Computed values

sodium rhodium oxide NaRhO$_2$ in No. 227, temperature: 300 by Boltzmann equation in PET-MAD, on a structure that the potential relaxed and DFT didn't → mean lattice thermal conductivity at 300 K by the Boltzmann equation in a learned potential 26.56 W/(m K), lattice thermal conductivity in its best direction at 300 K by the Boltzmann equation in a learned potential 26.56 W/(m K), lattice thermal conductivity in its worst direction at 300 K by the Boltzmann equation in a learned potential 26.56 W/(m K), ratio of the best direction's lattice thermal conductivity to the worst's at 300 K by the Boltzmann equation in a learned potential 1.00, mean lattice thermal conductivity with one isotope of each element at 300 K by the Boltzmann equation in a learned potential 26.57 W/(m K), mean width of the phonons, as a share of their frequency, at 300 K by the Boltzmann equation in a learned potential 1.1 %